Formula, System, Method, Remark, Result
gaseous Zr(NEtMe)4, name: tetrakis(ethylmethylamido)zirconium (TEMAZ), ωB97X-D3(BJ), -, Zr Hirshfeld charge 0.64 e; least positive Hirshfeld charge on one ethylmethylamido ligand -0.17 e; most positive Hirshfeld charge on one ethylmethylamido ligand -0.15 e
gaseous Zr(NH2)4⁺, "doublet, cation of: tetraamidozirconium", ωB97X-D3(BJ), -, Zr Hirshfeld charge 0.90 e; minimum Hirshfeld charge of any NH2 ligand -0.08 e; highest net Hirshfeld charge of any amide (NH2) ligand 0.32 e; Hirshfeld spin population on the Zr atom -0.01; Hirshfeld spin population per amido ligand (lowest value) 0.01; maximum Hirshfeld spin population on a single amido ligand 0.89
gaseous ZrCl4(NH3), name: amminetetrachlorozirconium, ωB97X-D3(BJ), -, Zr Hirshfeld charge 0.56 e; q_Hirshfeld per Cl atom -0.20 e; Hirshfeld charge of the ammine ligand 0.25 e
gaseous ZrEtCl2, name: dichloro(ethyl)zirconium, ωB97X-D3(BJ), -, Zr Hirshfeld charge 0.53 e; total Hirshfeld charge of the C₂H₅ ligand -0.08 e; q_Hirshfeld per Cl atom -0.23 e; Hirshfeld spin population on the Zr atom 0.88; Hirshfeld spin density on the ethyl group 0.10; Hirshfeld N_α − N_β for each Cl atom 0.01
gaseous Zr(MeCp)2Me(OMe)⁺, "doublet, cation of: methoxo(methyl)bis(methylcyclopentadienyl)zirconium", ωB97X-D3(BJ), -, Zr Hirshfeld charge 0.59 e; least positive Hirshfeld charge on one methylcyclopentadienyl ligand 0.15 e; most positive Hirshfeld charge on one methylcyclopentadienyl ligand 0.17 e; Hirshfeld charge on the CH₃ ligand 0.24 e; Hirshfeld charge on the methoxy ligand -0.14 e; Hirshfeld spin population on the Zr atom 0.16
gaseous Zr(OiPr)2⁺, "doublet, cation of: diisopropoxozirconium", ωB97X-D3(BJ), -, Zr Hirshfeld charge 1.01 e; Hirshfeld charge on each isopropoxo ligand -0.01 e; Hirshfeld spin population on the Zr atom 0.97; Hirshfeld spin population on each isopropoxo ligand 0.01
gaseous ZrF4(NH3)⁻, "doublet, anion of: amminetetrafluorozirconium", ωB97X-D3(BJ), the ion is at best metastable, Zr Hirshfeld charge 0.37 e; Hirshfeld q_min(F) -0.38 e; highest q_Hirshfeld among the F atoms -0.36 e; Hirshfeld charge of the ammine ligand 0.12 e; Hirshfeld spin population on the Zr atom 0.81; lowest Hirshfeld spin population among the fluorine atoms 0.01
gaseous ZrPhCl3⁺, "doublet, cation of: trichloro(phenyl)zirconium", ωB97X-D3(BJ), -, Zr Hirshfeld charge 0.70 e; Hirshfeld charge on the phenyl ligand 0.57 e; q_Hirshfeld per Cl atom -0.09 e; Hirshfeld spin population on the Zr atom 0.08; Hirshfeld spin population on the phenyl ligand 0.90; Hirshfeld N_α − N_β for each Cl atom 0.00
gaseous ZrCl2(NH2)⁻, "singlet, anion of: amidodichlorozirconium", ωB97X-D3(BJ), -, Zr Hirshfeld charge 0.01 e; q_Hirshfeld per Cl atom -0.36 e; total Hirshfeld charge of the coordinated NH2 group -0.28 e
gaseous ZrCl2Br⁺, "singlet, cation of: bromodichlorozirconium", ωB97X-D3(BJ), -, Zr Hirshfeld charge 1.00 e; q_Hirshfeld per Cl atom -0.02 e; Br Hirshfeld charge 0.04 e
gaseous Zr(MeCp)(OMe)⁻, "doublet, anion of: methoxo(methylcyclopentadienyl)zirconium", ωB97X-D3(BJ), a ground state's spin is unsure, Zr Hirshfeld charge -0.07 e; sum of Hirshfeld atomic charges over the MeCp ligand -0.53 e; Hirshfeld charge on the methoxy ligand -0.40 e; Hirshfeld spin population on the Zr atom 0.86; Hirshfeld spin population (N_α − N_β) of the CpMe moiety 0.15; Hirshfeld ρ_spin(OCH₃) -0.02
gaseous Zr(OiPr)3, name: triisopropoxozirconium, ωB97X-D3(BJ), -, Zr Hirshfeld charge 0.63 e; Hirshfeld charge on each isopropoxo ligand -0.21 e; Hirshfeld spin population on the Zr atom 0.95; Hirshfeld spin population on each isopropoxo ligand 0.02
gaseous ZrO⁻, "doublet, anion of: zirconium monoxide", ωB97X-D3(BJ), -, Zr Hirshfeld charge -0.43 e; O Hirshfeld charge -0.57 e; Hirshfeld spin population on the Zr atom 1.01; Hirshfeld spin population on the O atom -0.01
gaseous Zr(OMe)3(SMe)⁺, "doublet, cation of: (methanethiolato)trimethoxozirconium", ωB97X-D3(BJ), -, Zr Hirshfeld charge 0.88 e; Hirshfeld q(OMe) per ligand -0.11 e; Hirshfeld charge on the methanethiolato ligand 0.45 e; Hirshfeld spin population on the Zr atom 0.03; Hirshfeld spin population ρ_s of each OCH₃ ligand 0.01; Hirshfeld spin population on the methanethiolato ligand 0.95
gaseous ZrCl3(NH2)⁻, "doublet, anion of: amidotrichlorozirconium", ωB97X-D3(BJ), -, Zr Hirshfeld charge 0.37 e; q_Hirshfeld per Cl atom -0.36 e; total Hirshfeld charge of the coordinated NH2 group -0.27 e; Hirshfeld spin population on the Zr atom 0.83; Hirshfeld N_α − N_β for each Cl atom 0.04; Hirshfeld spin population ρ_s(amido) 0.04
gaseous ZrCl(NMe2)2⁺, "singlet, cation of: chlorobis(dimethylamido)zirconium", ωB97X-D3(BJ), -, Zr Hirshfeld charge 0.97 e; Cl Hirshfeld charge -0.16 e; Hirshfeld charge on each NMe2 ligand 0.09 e